{"compound": "thortveitite (scandium disilicate)", "space_group": "C2/m", "system": "P = 10 GPa", "method": "r2SCAN", "mean electron effective mass [electron masses]": 1.88}
{"compound": "triclinic C11H15CuCl2N2O2", "space_group": "P1", "system": "P = 2 GPa", "method": "rVV10", "remark": "doubtful: the cell isn't fully relaxed", "mean electron effective mass [electron masses]": 3.98}
{"compound": "orthorhombic Zn3STe2", "space_group": "C222", "method": "PBEsol+D3(BJ)", "remark": "doubtful: the gap is so narrow that the bands may be inverted", "mean electron effective mass [electron masses]": 0.06}
{"compound": "Be2AsN3", "space_group": "Cmc21", "method": "r2SCAN", "mean electron effective mass [electron masses]": 0.55}
{"compound": "monoclinic KH2PO3Se", "space_group": "Cm", "system": "sheared by +2.4% between the [100] and [010] axes", "method": "r2SCAN", "mean electron effective mass [electron masses]": 0.44}
{"compound": "trigonal NaKPH", "space_group": "P3m1", "system": "uniaxial [11-20] strain of -1.5%", "method": "HSEsol", "mean electron effective mass [electron masses]": 0.28}
{"compound": "rhombohedral bismuth ferrite", "space_group": "R3c", "method": "r2SCAN", "mean electron effective mass [electron masses]": 3.77}
{"compound": "BaVAsO6", "space_group": "P-31m", "method": "r2SCAN", "mean electron effective mass [electron masses]": 1.58}
{"compound": "LaYbSe2S", "space_group": "Cmc21", "system": "+0.75% uniaxial strain along [010]", "method": "r2SCAN", "mean electron effective mass [electron masses]": 0.55}
{"compound": "monoclinic Ca2GeF8", "space_group": "C2/m", "method": "r2SCAN", "mean electron effective mass [electron masses]": 0.74}
{"compound": "monoclinic Ti2HfS6", "space_group": "C2/m", "method": "r2SCAN+D3(BJ)", "remark": "doubtful", "mean electron effective mass [electron masses]": 0.71}
{"compound": "orthorhombic CaBa3O4", "space_group": "Cmmm", "method": "HSE06", "mean electron effective mass [electron masses]": 0.52}
{"compound": "KMg4As3", "space_group": "R-3m", "method": "WC", "mean electron effective mass [electron masses]": 0.12}
{"compound": "orthorhombic SnCl3Br", "space_group": "Pmn2_1", "system": "P = 0.5 GPa", "method": "TASK", "mean electron effective mass [electron masses]": 1.68}
{"compound": "orthorhombic C4H10N2O4", "space_group": "P2_12_12_1", "system": "(001) biaxial strain, ε = -0.5%", "method": "EV93", "mean electron effective mass [electron masses]": 3.39}
{"compound": "monoclinic Si2H2Cl4", "space_group": "P2_1/c", "method": "LDA", "remark": "doubtful", "mean electron effective mass [electron masses]": 1.34}